Calculated properties

According to DD-PBE0 on HSE06 geometries, a copper–lithium defect pair (CuZn–LiZn) in ZnO (zinc oxide) (charge -1, spin 1/2, about Cs symmetry, nucleus: Cu with 4 O at 1.86 to 2.02 Å, part of the defect and with the most spin) (remark: not checked against measurements) has a ⁶³Cu NQCC (eQV_zz/h) of -139 MHz.
According to LAK on r²SCAN geometries, an O atom (bonded to 1 In and 2 Ga at 1.86 to 2.07 Å) in amorphous indium-gallium oxide (1:5 In:Ga) (pristine structure from quench run 8) (remark: such values missed their lab check; a learned potential made the glass) has a NQCC C_Q for ¹⁷O of 4.74 MHz.
At the PBEsol on r²SCAN geometries level, calcium diffusion via vacancies in hexagonal TaSi2 (tantalum disilicide) (P6222, No. 180) (substitutional on the Si site, paired with V_Si) (remark: not checked against measurements) shows a solute–vacancy binding enthalpy at 0 K (positive when the pair is bound) of 1.44 eV.
At the r2SCAN level, an O atom (bonded to 3 Ga; 2.77 Å from the defect) at an O vacancy with one H 3.0 Å away (charge -1; as H on metal; the missing O was bonded to 3 Ga; the metals nearest to the vacant site are Ga at 1.0 Å, Ga at 1.8 Å, Ga at 2.5 Å, Ga at 3.0 Å and Ga at 3.2 Å) in amorphous Ga2O3 (remark: such values missed their lab check; a learned potential made the glass; metals trap two of the electrons; includes a lasting rearrangement of the glass) shows a NQCC C_Q for ¹⁷O of 4.64 MHz and a quadrupolar asymmetry parameter ηQ of 0.46.
At the r²SCAN+rVV10 level, Si dangling bond back-bonded to two Si and one O near the HfSiO4/Si(001) interface (0.7 Å into the Si from interface 1, the upper (001) face of Si against HfSiO4, total charge 0, reaction: Si-H + HCl → Si-Cl + H2) (remark: one path at one site in one model; the products have a lower arrangement; not checked against measurements) shows an energy of the final state with respect to the neutral passivated site alone and a free HCl molecule of -0.13 eV.
At the r2SCAN level, a molybdenum–oxygen defect pair (Mo_In–O_i) in bixbyite indium oxide (Ia-3, No. 206) (charge 0, C1 symmetry, atom: the defect's O, with 1 Mo, 2 In and 4 O as neighbours) shows a single-atom spring constant k_max along the stiffest direction with all other atoms clamped of 29.7 eV/Å², a middle eigenvalue of the on-site force-constant matrix with all other atoms held fixed of 15.7 eV/Å² and a lowest eigenvalue of the single-atom Hessian (all other atoms frozen) of 4.21 eV/Å².
At the HSE06 on r²SCAN geometries level, an O atom (bonded to 1 Ga and 3 Zn; 3.36 Å from the defect) at interstitial H (charge -1; as H on metal; nearest metals Zn at 1.6 Å, Zn at 1.7 Å, Zn at 2.8 Å, Zn at 2.8 Å and Ga at 2.9 Å) in amorphous In-Ga-Zn oxide (In:Ga:Zn = 1:3:6) (remark: such values missed their lab check; a learned potential made the glass; usually not the lowest form at this charge; includes a lasting rearrangement of the glass) shows a NQCC C_Q for ¹⁷O of 1.98 MHz.
According to r²SCAN on HSE06 geometries, a sodium–sodium defect pair (NaSr–NaSr) in tetragonal strontium titanate (I4/mcm, No. 140) (charge -1, spin 1/2, about C1 symmetry, nucleus: Na with 11 O at 2.60 to 2.97 Å, part of the defect, 6.19 Å from the atom with the most spin) (remark: this charge is never the stable one; some of the distortion may be the host's own; the isotropic part lacks core polarization) has an isotropic ²³Na HFCC of -0.03 MHz and a ²³Na axial hyperfine parameter b (with A∥ = a + 2b) of 0.07 MHz.
According to B3LYP-D4/C-PCM, TS2 for cleavage of the Si–O bond of the SiO2 model cluster SiF3-OSiH3 by HF in water (6 further explicit waters, etchant at 1 mol/L, associative path; at this point: Si-O forms) has a Si(central)–O(leaving) bond length of 1.668 Å, an abs(ν_imag) of 53 cm⁻¹, an internuclear distance of the nascent Si–O bond of 2.748 Å and an angle of the bond being formed to the leaving-group bond of 77 deg.
At the r2SCAN level, a Zn atom (bonded to 4 O; to 5 O without the defect; 2.67 Å from the defect) at interstitial H (charge -1; as a hydroxyl; nearest metals Zn at 2.5 Å, Zn at 2.7 Å, Zn at 2.8 Å, Zn at 2.8 Å and Ga at 3.0 Å) in a-In–Ga–Zn–O with cation ratio In:Ga:Zn = 1:1:4 (remark: such values missed their lab check; a learned potential made the glass; metals trap two of the electrons, and in HSE06 such forms are almost never as stable as charge +1) shows a ⁶⁷Zn C_Q of -26.0 MHz and a quadrupolar asymmetry parameter ηQ of 0.53.
According to rev-vdW-DF2, PF2 adsorbate on NiAl(100), Al-terminated (remark: an adsorbate has partly split) has a smallest bond length between F of the adsorbate and Al of the surface of 1.77 Å, a smallest bond length between P of the adsorbate and Al of the surface of 2.60 Å and an intramolecular F–P bond length of the adsorbed species of 2.10 Å.
At the HSE06 on r²SCAN geometries level, an O atom (neighbours Ga at 1.86 Å (which has 4 O), Ga at 1.88 Å (4 O), Ga at 1.89 Å (3 O); 3.09 Å from the defect) at an O vacancy with one H 3.6 Å away (charge 0; as H on metal; the missing O was bonded to 3 In and 1 Ga; the metals nearest to the vacant site are Zn at 1.7 Å, Ga at 1.8 Å, In at 2.5 Å, Zn at 2.9 Å and Zn at 3.5 Å) in amorphous In-Ga-Zn oxide (In:Ga:Zn = 3:1:2) (remark: a learned potential made the glass; this form is never the stable one in HSE06) shows a local s spin magnetization inside the PAW sphere of 0.007 electrons and a p component of the local spin magnetization in the PAW sphere of 0.042 electrons.
According to HISS, tungsten substituting for hafnium (WHf) in ferroelectric orthorhombic hafnium oxide (total magnetic moment 3 μB for q = -1 and 2 μB for q = -2) (remark: one charge is never the lowest (negative U); such values missed their lab check) has a vertical optical transition energy for electron ionization at q = -2 of 2.30 eV and a vertical emission energy for radiative hole capture at charge state -2 of 4.67 eV.
At the rev-vdW-DF2 level, a parallel bilayer of Bi2Se3 in AbCaB BcAbC stacking (anion positions in capital letters, lowest atomic plane first) (remark: not checked against measurements; sensitive to the choice of valence shells) shows an energy relative to AbCaB CaBcA stacking of 131.84 meV per unit cell and an interlayer gap Δz between the interfacial atomic planes of 3.591 Å.
At the r²SCAN with semicore states level, an In atom (bonded to 6 O at 2.10 to 2.35 Å) in amorphous indium-gallium oxide (2:1 In:Ga) (pristine structure from quench run 7) (remark: such values missed their lab check, which had only other elements; a learned potential made the glass) shows a ¹¹⁵In NMR quadrupolar coupling parameter C_Q of -239 MHz.
At the PBEsol level, the band of the N-C stretch of CH2 bonded to C and N (mixed with the N-C stretch of CH3 bonded to N; the higher in wavenumber of 2 such; 3 modes per cell) at the reacting site after the step Si-H* + Hf(NEtMe)4 → Si-Hf(NEtMe)3* + HNEtMe on Si0.5Ge0.5(100)-(2×1):H (one H bonded to each dimer atom) (supercell cross-section 1.2 nm²) (remark: not checked against measurements; one random arrangement of the alloy; the product may have lower forms; rough, from few k-points) shows an IR intensity per cell summed over both in-plane directions of 60 km/mol.
At the r2SCAN level, a carbon–chlorine defect pair (C_Si–Cl_i) in Si (silicon) (spin state with total moment 1 μB for defect charge 0 and 0 μB for defect charge -1, metastable form of the defect at charge -1) (remark: one charge would lose its carrier to a band) shows a generalized coordinate change ΔQ, charge states 0/-1 of 0.95 amu^½ Å and a maximum atomic displacement between charge states 0 and -1 of 0.14 Å.
According to RPBE on rescaled r²SCAN geometries, an extra Ar atom in amorphous WSi2 (mean over cells, without zero-point energy) (remark: not checked against measurements; a site's energy may be too low, if the glass itself settled; a cell of the glass isn't fully settled; the settled glass's own saddles weren't calculated, which makes the barrier unsure; a most stable site has a host atom moved to another place, and a lower one may have been missed; the chain of hops may not join up in DFT; for H in metallic glasses such barriers are mostly above the measured ones; a learned potential made the glass) has an activation energy for diffusion Qd of 4.38 eV.
At the r²SCAN+rVV10 level, the tetragonal (P42/nmc) phase of HfO2 doped with Sc on 6.25% of cation sites, with 1.56% of the O sites vacant for charge compensation (film constrained in plane to the (111) net of the polar phase, biaxially strained by -2%, own lowest-energy orientation, alloy modeled by one Hf30Sc2O63 SQS) (remark: this method missed its lab check; the tetragonal cell is distorted, and is tetragonal only on average) shows a ΔE relative to the polar Pca2_1 film of 24.5 meV per formula unit.
At the ωB97M-V/SMD//B3LYP-D4 with no outer waters level, the aqueous conversion of [Zr(C2H4NO2)2(OH)3]⁻ (pentagonal bipyramidal, singlet, ligand bound by 2 amine N and 2 carboxyl O) to [Zr(C2H4NO2)2(OH)3(H2O)]⁻ (dodecahedral, singlet, ligand bound by 2 amine N and 2 carboxyl O) (balanced by liquid water; ligand, in any protonation state: glycinate) (remark: not checked against measurements) shows a ΔG° at 25 °C of 28.3 kJ mol⁻¹.
According to optB88-vdW//rev-vdW-DF2, the surface reaction CH3C(CH)(CH3)NH2(ads) + O(ads) → CH3C(C)(CH3)NH2(ads) + OH(ads) on W(110) (remark: the same calculation in rev-vdW-DF2 missed its lab check) has an activation barrier from reactants adsorbed at infinite separation of 1.38 eV.
According to PW6B95-D3(BJ)//ωB97X-D3(BJ), the gas-phase abstraction MoH2(EtCp)2 + O → MoH(EtCp)2 + OH (remark: the same calculation in ωB97M-V missed its lab check on transition metals' reaction enthalpies) has an enthalpy of reaction at 298 K of -148.1 kJ mol⁻¹.
At the PBEsol level, monolayer NbOCl2 (NbOI2 type) (biaxial strain ε = -1%, relaxation started from a polar configuration) (remark: not checked against measurements) shows a 2D stress along the metal–oxygen chain axis (tensile positive) of -1.24 N/m and a 2D stress component along the axis of the halogen bridges, tensile positive of -0.73 N/m.
At the r²SCAN+rVV10 level, polar orthorhombic (Pca21) Hf0.5Zr0.5O2 with Si on 3.12% of the cation sites and Ce on 3.12% of the cation sites (stress-free, one quasi-random Hf15Zr15SiCeO64 cell, single domain, axis 1 the long one and 3 along the polarization as counted from fluorite) (remark: not checked against measurements) shows a piezoelectric coefficient e33 of -1.37 C m⁻², a piezoelectric coefficient e31 of -1.48 C m⁻², a piezoelectric coefficient e32 of -1.61 C m⁻², a piezoelectric coefficient e15 of -0.15 C m⁻² and a piezoelectric coefficient e24 of 0.74 C m⁻².